Simulation summary

We ran HSE06 hybrid DFT on a K interstitial defect (K_{i}) in Si2N2O (space group Cmc21, orthorhombic) (in the lowest form on its migration path) (remark: not checked against measurements) and found that its relaxation volume (charge +1, Fermi level at the valence band top) is 9.0 Å³ and its relaxation volume (charge +1, Fermi level at the conduction band bottom) is 18.3 Å³. When C on As's site next to a vacancy of B in cubic BAs (space group F-43m) (in its lowest form at each charge) is calculated with DD-r2SCAN (remark: not checked against measurements), the relaxation volume (charge -2, Fermi level at the valence band top) is -12.4 Å³, the relaxation volume (charge -2, Fermi level at the conduction band bottom) is -10.4 Å³, the slope of the formation energy with tensile biaxial strain in the (001) plane (charge -2, Fermi level at the valence band top, minimum over orientations) is 148 meV/%, the slope of the formation energy with tensile biaxial strain in the (001) plane (charge -2, Fermi level at the valence band top, maximum over orientations) is 224 meV/%, the slope of the formation energy with tensile strain under uniaxial stress along [110] (charge -2, Fermi level at the valence band top, minimum over orientations) is 33 meV/% and the slope of the formation energy with tensile strain under uniaxial stress along [110] (charge -2, Fermi level at the valence band top, maximum over orientations) is 188 meV/%. We ran DD-r2SCAN on a Pd substitutional on Ga (PdGa) in GaAs (in its lowest form at each charge) (remark: the spin is unsure) and found that its relaxation volume (charge 0) is 0.4 Å³, its slope of the formation energy with tensile biaxial strain in the (001) plane (charge 0) is -2 meV/% and its slope of the formation energy with tensile strain under uniaxial stress along [110] (charge 0) is -1 meV/%. When a defect pair of a N substitutional on O and a Zr substitutional on Sc (NO–ZrSc) in cubic Sc2O3 (in its lowest form at each charge) is calculated with HSE06 hybrid DFT (remark: not checked against measurements), the relaxation volume (charge 0) is 3.5 Å³, the slope of the formation energy with tensile biaxial strain in the (001) plane (charge 0, minimum over orientations) is -49 meV/%, the slope of the formation energy with tensile biaxial strain in the (001) plane (charge 0, maximum over orientations) is -40 meV/%, the slope of the formation energy with tensile strain under uniaxial stress along [110] (charge 0, minimum over orientations) is -29 meV/% and the slope of the formation energy with tensile strain under uniaxial stress along [110] (charge 0, maximum over orientations) is -7 meV/%. When a defect pair of a Li substitutional on Be and a H interstitial defect (Li_{Be}–H_{i}) in bromellite (BeO) (in its lowest form at each charge) is calculated with r2SCAN meta-GGA (remark: the pair may not be bound; not checked against measurements), the relaxation volume (charge -2, Fermi level at the valence band top) is 12.6 Å³, the relaxation volume (charge -2, Fermi level at the conduction band bottom) is -3.2 Å³, the slope of the formation energy with tensile biaxial strain in the (001) plane (charge -2, Fermi level at the valence band top) is -404 meV/%, the slope of the formation energy with tensile strain under uniaxial stress along [100] (charge -2, Fermi level at the valence band top, minimum over orientations) is -159 meV/% and the slope of the formation energy with tensile strain under uniaxial stress along [100] (charge -2, Fermi level at the valence band top, maximum over orientations) is -149 meV/%. When interstitial Sn in rutile GeO2 (space group P42/mnm) (in the lowest form on its migration path) is calculated with DFT (PBEsol) (remark: not checked against measurements), the relaxation volume (charge +4, Fermi level at the valence band top) is 31.5 Å³ and the relaxation volume (charge +4, Fermi level at the conduction band bottom) is 64.4 Å³. We ran r2SCAN meta-GGA on interstitial N next to interstitial N in 4H-SiC (space group P63mc) (in its lowest form at each charge) (remark: not checked against measurements) and found that its relaxation volume (charge 0) is 18.8 Å³, its slope of the formation energy with tensile biaxial strain in the (001) plane (charge 0) is -510 meV/%, its slope of the formation energy with tensile strain under uniaxial stress along [100] (charge 0, minimum over orientations) is -392 meV/% and its slope of the formation energy with tensile strain under uniaxial stress along [100] (charge 0, maximum over orientations) is -94 meV/%. We ran HSE06 hybrid DFT on C on Al's site next to Zr on Al's site in α-Al2O3 (space group R-3c) (in its lowest form at each charge) (remark: not checked against measurements) and found that its relaxation volume (charge +2, Fermi level at the valence band top) is 13.7 Å³, its relaxation volume (charge +2, Fermi level at the conduction band bottom) is 30.1 Å³, its slope of the formation energy with tensile biaxial strain in the (001) plane (charge +2, Fermi level at the valence band top) is -109 meV/% and its slope of the formation energy with tensile strain under uniaxial stress along [100] (charge +2, Fermi level at the valence band top) is -38 meV/%. We ran r2SCAN meta-GGA on Be on Ga's site next to C on O's site in beta-Ga2O3 (space group C2/m) (in its lowest form at each charge) (remark: not checked against measurements) and found that its relaxation volume (charge +1, Fermi level at the valence band top) is 3.6 Å³, its relaxation volume (charge +1, Fermi level at the conduction band bottom) is 10.8 Å³, its slope of the formation energy with tensile biaxial strain in the (001) plane (charge +1, Fermi level at the valence band top) is -23 meV/% and its slope of the formation energy with tensile strain under uniaxial stress along [100] (charge +1, Fermi level at the valence band top) is 0 meV/%. We ran r2SCAN meta-GGA on a Cl interstitial defect (Cl_{i}) in V2AlC (space group P63/mmc, hexagonal) (most stable site, Cl next to 3 Al and 2 V) (remark: rough, from a coarse k-mesh) and found that its relaxation volume is 15.6 Å³. We ran HSE06 hybrid DFT on C on O's site next to Ti on Zr's site in monoclinic ZrO2 (space group P21/c) (in its lowest form at each charge) (remark: not checked against measurements) and found that its relaxation volume (charge +4, Fermi level at the valence band top) is 8.7 Å³, its relaxation volume (charge +4, Fermi level at the conduction band bottom) is 6.4 Å³, its slope of the formation energy with tensile biaxial strain in the (001) plane (charge +4, Fermi level at the valence band top) is -58 meV/% and its slope of the formation energy with tensile strain under uniaxial stress along [100] (charge +4, Fermi level at the valence band top) is 70 meV/%. When one N atom captured by the W monovacancy in WSi2 (space group I4/mmm, tetragonal) (N next to 4 Si) is calculated with r2SCAN meta-GGA (remark: rough, from a coarse k-mesh), the relaxation volume is 0.8 Å³. We ran DD-r2SCAN on an In antisite on the As site (InAs) in CuAu-I ordered InGaAs2 (an ordered alloy, in its lowest form at each charge) (remark: not checked against measurements) and found that its relaxation volume (charge 0) is 10.7 Å³, its slope of the formation energy with tensile biaxial strain in the (001) plane (charge 0) is 44 meV/%, its slope of the formation energy with tensile strain under uniaxial stress along [100] of the tetragonal cell (charge 0, minimum over orientations) is -74 meV/% and its slope of the formation energy with tensile strain under uniaxial stress along [100] of the tetragonal cell (charge 0, maximum over orientations) is 117 meV/%. When Ag on Zn's site next to a vacancy of S in zinc-blende ZnS (space group F-43m) (in its lowest form at each charge) is calculated with HSE06 hybrid DFT (remark: not checked against measurements), the relaxation volume (charge +1, Fermi level at the valence band top) is 21.8 Å³, the relaxation volume (charge +1, Fermi level at the conduction band bottom) is 31.9 Å³, the slope of the formation energy with tensile biaxial strain in the (001) plane (charge +1, Fermi level at the valence band top) is -84 meV/%, the slope of the formation energy with tensile strain under uniaxial stress along [110] (charge +1, Fermi level at the valence band top, minimum over orientations) is -58 meV/% and the slope of the formation energy with tensile strain under uniaxial stress along [110] (charge +1, Fermi level at the valence band top, maximum over orientations) is -28 meV/%. We ran HSEsol on a defect pair of a La substitutional on Hf and a P substitutional on Si (LaHf–PSi) in HfSiO4 (space group I41/amd, tetragonal) (in its lowest form at each charge) (remark: not checked against measurements) and found that its relaxation volume (charge +1, Fermi level at the valence band top) is 14.0 Å³ and its relaxation volume (charge +1, Fermi level at the conduction band bottom) is 17.6 Å³. When a defect pair of a Ca substitutional on La and a F substitutional on O (CaLa–FO) in rhombohedral LaAlO3 (space group R-3c, rhombohedral) (in its lowest form at each charge) is calculated with r2SCAN meta-GGA (remark: rough, as the host's stress is far from linear; depends on the cell's size; not checked against measurements), the relaxation volume (charge 0) is -1.9 Å³, the slope of the formation energy with tensile biaxial strain in the (001) plane (charge 0) is 180 meV/%, the slope of the formation energy with tensile strain under uniaxial stress along [100] (charge 0, minimum over orientations) is 38 meV/% and the slope of the formation energy with tensile strain under uniaxial stress along [100] (charge 0, maximum over orientations) is 45 meV/%.